Simulation summary

| Formula | Symmetry | Case | Functional | Calculated band gap [eV] |
|---|---|---|---|---|
| (11$\bar{2}$0)-oriented MgHg$_{2}$Zn$_{2}$Te$_{5}$ surface | #160 | 4.5 Å thin film | HISS | 2.93 |
| (100)-oriented Mn$_{2}$AlSi surface | #139 | 7.5 Å thin film | PBEsol+DMFT | 0.00 |
| (010)-oriented Cd$_{3}$Se$_{2}$Te surface | #44 | 19.8 Å thin film | HSE06 hybrid DFT | 1.60 |
| Sr$_{2}$CaV$_{2}$O$_{7}$ | #38 | - | DFT (PBEsol) | 0.00 |